Calculated properties

dimerized Ge(100)-(2×1) with one terminal Ge-H bond per dimer atom, etch step (*Ge)2Ge(OH)2 + H2O(g) → (*Ge)Ge(OH)3 + *GeH (H2O breaking the Ge-Ge back bond; once the site has reacted with 1 H2O), in-plane cell area of 1.28 nm² by r²SCAN+rVV10 => Ge-O distance at the transition state (a bond that the reaction forms) 1.89 Å, Ge-H distance at the transition state (a bond that the reaction forms) 1.80 Å, O-H distance at the transition state (a bond that the reaction breaks) 1.21 Å, Ge-Ge distance at the transition state (a bond that the reaction breaks) 3.85 Å, lower bound on the transition state's imaginary frequency 676 cm-1